Within HSE06 on r²SCAN geometries, an O atom (bonded to 2 In and 1 Zn at 1.95 to 2.21 Å) in amorphous InGaZnO4 of low density (5.53 g/cm³) (defect-free, quenched sample 7) (remark: such values missed their lab check; a learned potential made the glass) is found to have a ¹⁷O C_Q of 4.72 MHz.

MoO(NH2)Cl adsorbed on Mo/N-terminated β-Mo2N(001) was studied in rev-vdW-DF2 (remark: this method missed its lab check), where its formation energy referenced to solid Mo and gas-phase HCl, NH₃, H₂O and H₂ equals -3.59 eV.

the gas-phase reaction TiCl(OH)3 → TiCl(OH)2 + OH was studied in PBE0-D3(BJ) (remark: not checked against measurements), where its bond dissociation enthalpy, ΔH_298 equals 422.2 kJ mol⁻¹ and its reaction entropy at 298 K and 1 bar equals 167 J/(mol K).

Within r²SCAN+rVV10, a Si atom (bonded to H and 3 N) of intact adsorbed SiH(NMe2)3 on hydroxylated monoclinic HfO2(-111), with 2.3 terminal OH and 2.3 bridging OH per nm² (coverage 0.76 per nm²) is found to have a silicon–hydrogen bond length of 1.49 Å, a shortest Si–N bond length of 1.71 Å, a distance from Si to its farthest bonded N neighbor of 1.82 Å and a height h above the top non-H atom of the adsorbate-free slab of 2.1 Å.

The reaction Ta(NMe2)5 → Ta(NMe2)4* + NMe2* (Ta(NMe2)5 = pentakis(dimethylamido)tantalum) at a full inhibitor layer of bis(dimethylamino)dimethylsilane (bound by SiMe2(NMe2)2 → SiC4H12N* + C2H6N*; 1.3 per nm²), less one molecule per cell, on bare W(110) (1.48 nm² cell, gas at 10 Pa) was studied in transition-state theory on r²SCAN+rVV10 (remark: not checked against measurements; with estimated vibrations), where its Arrhenius activation energy Ea with the adsorbed state as initial state, T = 250 °C equals 0.69 eV, its log10(A / s⁻¹) for the reaction from the adsorbed state at 250 °C equals 9.6, its log10[k(250 °C)/s⁻¹] for the adsorbed precursor state reacting equals 2.9, its log10 of the reverse rate constant in s⁻¹ at 250 °C equals -3.9 and its log10 of the reactive uptake coefficient at 250 °C equals -5.9.

the gas-phase dissociation MoO2(OMe)2 → MoO(OMe)2 + O was studied in B2GP-PLYP-D3(BJ)//ωB97X-D3(BJ) (remark: not checked against measurements; a ground state's spin is unsure), where its bond cleavage energy at 0 K equals 6.80 eV.

Within DFT-LDA, wurtzite-type AlN with antimony substituted on 4.17% of the cation sites (zero pressure, one Al₄₆Sb₂N₄₈ SQS, single-domain state) (remark: not checked against measurements) is found to have a C11 of 372 GPa, a C12 of 140 GPa, a C13 of 108 GPa, a C33 of 354 GPa and a C44 of 98 GPa.

Ba₅Ga₅Sn (space group P-6m2) (after r2SCAN structural relaxation) was studied in LAK, where its product of bulk resistivity and electron mean free path for current along a, with constant mean free path equals 36.1 ×10⁻¹⁶ Ω m², its ρ₀λ product along c (constant mean free path approximation) equals 43.5 ×10⁻¹⁶ Ω m² and its ratio λ/⟨σ⟩ of mean free path to direction-averaged conductivity (constant λ) equals 38.3 ×10⁻¹⁶ Ω m².

Within rev-vdW-DF2, AlCp adsorbed on Al-terminated θ-CuAl2(001) precovered with 10.9 Al per nm² (1.46 nm² cell) (remark: this method missed its lab check on clean surfaces; it binds differently on the clean surface) is found to have a change in adsorption energy relative to the clean surface (positive = weaker binding) of -0.42 eV.

Interstitial Ta (Taᵢ) in rutile (TiO₂) (chemical potentials referenced to the elemental phases) was studied in HSE06 hybrid DFT (remark: a lower state may be missing; the guest may have taken a host atom's site; a hybrid suits this metal reservoir poorly; not checked against measurements), where its formation energy in the +4 charge state with the Fermi level at the valence band maximum equals -12.84 eV and its formation energy in the +3 charge state with the Fermi level at the valence band maximum equals -9.48 eV.

an O vacancy holding two H in amorphous In-Ga-Zn oxide (In:Ga:Zn = 2:1:1) (mean over sites) was studied in r2SCAN meta-GGA (remark: a learned potential made the glass; not checked against measurements), where its min. hopping barrier (single hop), H moving among metals, charge state 0 equals 0.54 eV and its lowest energy barrier for converting two metal-bonded hydrogen atoms into one metal-bonded hydrogen and a hydroxyl group in a single hop (charge state 0) equals 0.93 eV.

An In atom (with a share of the trapped electrons; neighbours O at 2.17, 2.18, 2.21 and 2.52 Å; nearest metal Zn at 2.73 Å; 3.26 Å from the defect) at interstitial H (charge -1; as a hydroxyl; nearest metals Zn at 2.3 Å, In at 2.6 Å, In at 2.8 Å, Zn at 2.9 Å and In at 2.9 Å) in amorphous oxide with a metal composition of In:Ga:Zn = 5:1:6 was studied in HSE06 ΔSCF on r²SCAN geometries (remark: not checked against measurements; a learned potential made the glass; it may ionize in a larger cell; metals trap two of the electrons, and in HSE06 such forms are almost never as stable as charge +1; without the cell's charged background, about 0.2 eV higher per unit of positive charge), where its indium 3d core-level binding energy minus its mean value in the film without defects equals -0.72 eV.